First-principles data

- clean Mo(110) surface, surface Mo atom (bonded to 10 Mo, and to Ti and Br of the adsorbate; 0.1 Å below the adsorbate-free surface's top heavy atom; one of 2 alike) beside intact adsorbed TiBr4, coverage 0.89 per nm²: PBEsol ΔSCF on r²SCAN+rVV10 geometries (remark: its lab check passed, but had no case like this; partly dissociated, with a bond stretched by over 18%; at best metastable, as a reacted form is lower) Mo 3d5/2 binding energy (referenced to the Fermi level, calibrated to one measured line) 227.48 eV, ΔE$_{B}$(Mo 3d5/2) relative to the substrate line -0.41 eV